Computed values

GeSb2Te4 (GST124) (space group R3m, #160)
functional: HSE
computed band gap: 0.5 eV

mercury zirconium sulfide HgZrS3 (space group R-3c, #167)
functional: GGA-PBEsol
lattice constant a: 6.594 Å
lattice constant c: 17.65 Å
density: 5.816 g/cm³
mean distance to the nearest neighbour: 2.487 Å
shortest distance between two atoms: 2.473 Å

rhodium nickel arsenide RhNiAs (space group P4/nmm, #129)
functional: BLYP
density of states within about 0.4 eV of the Fermi level: 0.260 states/eV per atom

indium gallium aluminum nitride In2GaAl3N6 (space group P31m, #157)
functional: PBE+D3
electron effective mass: 0.18 electron masses

GeHf2O6 (space group C222, #21), N-on-O substitution (N_O) (next to 2 Hf), 4.17% N-doped
functional: GGA-PBE
net spin moment of the cell: 1.004 μB

VO2 (vanadium dioxide), (001)-cut slab, t ≈ 7 Å, outermost V atoms replaced with Nb
functional: GGA-PBE
mean distance to the nearest neighbour: 1.896 Å
height between the outermost atoms: 5.949 Å
distance from a replaced site to the nearest atom of the rest of the film: 1.875 Å

intermetallic La3Mg (space group Pm-3m, #221), (111) surface plane, 14.5 Å thick film
functional: optB88-vdW
remark: doubtful: it includes the strain energy of another functional's geometry
surface energy: 1.0 J/m²

titanium bismuth ruthenium oxide TiBiRu2O6 (space group R3, #146)
functional: revPBE
magnetic moment: 0.1 μB per atom